DFT results

BeCo2O3 [Imm2] was studied in GGA-PBE, where its magnetic moment per atom equals 0.0 Bohr magnetons per atom.

Within GGA-PBE, Mn2FePtCu4 [Pmm2] is found to have a magnetic moment per atom of 1.3 Bohr magnetons per atom.

Within GGA-PBEsol, FeSb3 [Im-3] (+3% shear strain between [110] and [001]) is found to have a magnetic moment per atom of 0.2 Bohr magnetons per atom.

L12 Fe3Ni was studied in GGA-PBE, where its magnetic moment per atom equals 1.5 Bohr magnetons per atom.

tetragonal BaMn4O8 [I4/m] was studied in r²SCAN, where its magnetic moment per atom equals 1.1 Bohr magnetons per atom.

orthorhombic PdCo5GeSi5 [Pmm2] was studied in GGA-PBE, where its magnetic moment per atom equals 0.2 Bohr magnetons per atom.

Within r²SCAN, a freestanding sheet of Ti2Sn2ReSe10 is found to have a magnetic moment per atom of 0.1 Bohr magnetons per atom.

Sr2TiMnO6 [P4/mmm] (+1.6% biaxial strain in the (001) plane) was studied in GGA-PBE (remark: not the ground state), where its magnetic moment per atom equals 0.3 Bohr magnetons per atom.

MnNiP [P-62m] (+3% biaxial strain in the (0001) plane) was studied in TPSS, where its magnetic moment per atom equals 0.8 Bohr magnetons per atom.

A freestanding sheet of VCrCl6 (under an in-plane biaxial strain of +3%) was studied in GGA-PBE, where its magnetic moment per atom equals 0.6 Bohr magnetons per atom.

FeTaSe4 [P-6m2] (spins alternating (10-10) planes) was studied in rVV10, where its magnetic moment per atom equals 0.0 Bohr magnetons per atom.

Within GGA-PBEsol, cubic MnSe2 [Pa-3] (+3% (001) biaxial strain) (remark: not the ground state) is found to have a magnetic moment per atom of 0.4 Bohr magnetons per atom. When MnSe2 (P-3m1) is measured, the saturation moment per atom is 1.3 μB (monolayer, film, approximate, MBE-grown on GaSe-seeded GaAs).

Within GGA-PBEsol, trigonal AgCrS2 [P-3m1] (at the lattice parameters of NaCrS2) is found to have a magnetic moment per atom of 0.8 Bohr magnetons per atom.

Within LDA (VWN), orthorhombic MnFe2Ni [Pmmm] (remark: doubtful) is found to have a magnetic moment per atom of 0.5 Bohr magnetons per atom.

rhombohedral ScLaBiFeO6 [R3] (uniaxially strained by -0.75% along [0001]) was studied in r²SCAN (remark: not the ground state), where its magnetic moment per atom equals 0.5 Bohr magnetons per atom.

Within r²SCAN, monoclinic Rb2Mn6O13 [C2/m] is found to have a magnetic moment per atom of 0.9 Bohr magnetons per atom.

Within r²SCAN, CoSO4 [Cmcm] (at 1.5 GPa) is found to have a magnetic moment per atom of 0.5 Bohr magnetons per atom.

Within GGA-PBEsol, trigonal K2CoNiO4 [P-3m1] is found to have a magnetic moment per atom of 0.1 Bohr magnetons per atom.

Within PBE+U, Gd2OTe2 [P21/c] is found to have a magnetic moment per atom of 0.0 Bohr magnetons per atom.

tetragonal Ba2FeNbO6 [I4/mmm] was studied in r²SCAN, where its magnetic moment per atom equals 0.5 Bohr magnetons per atom.

face-centered cubic Ni was studied in DFT-LDA, where its magnetic moment per atom equals 0.6 Bohr magnetons per atom. Measurements on it find a saturation moment per atom of 0.604 μB (fcc).

cubic CrN [Fm-3m] (at the lattice parameters of NbN) was studied in GGA-PBE, where its magnetic moment per atom equals 1.5 Bohr magnetons per atom.

Within PBE+U, orthorhombic Eu2Si5N8 [Pmn21] is found to have a magnetic moment per atom of 0.9 Bohr magnetons per atom.

Within r²SCAN, monoclinic SrVAs2 [P21/c] is found to have a magnetic moment per atom of 0.2 Bohr magnetons per atom.